First-principles data

GFN1-xTB (tight binding) gives 4H-germanium carbide (under biaxial strain of +2% in the (0001) plane, other dimensions fixed) a lowest zone-center optical phonon frequency (negative if imaginary) of 99.85 cm⁻¹. DFT-PBE predicts that trigonal ordered In0.5Al0.5N [P3m1] has a lowest zone-center optical phonon frequency (negative if imaginary) of 144.2 cm⁻¹. DFT-PBE predicts that In3GaAs4 [Cm] has a lowest zone-center optical phonon frequency (negative if imaginary) of 40.03 cm⁻¹. DFT (LDA) gives rutile-type silica (applied [100]–[001] shear of +1.2%) a lowest zone-center optical phonon frequency (negative if imaginary) of 216.3 cm⁻¹ and an orientationally averaged electronic relative permittivity ε_r,∞ of 3.421. In experiments on unstrained SiO2 (phase not stated), the electronic permittivity is 2.37.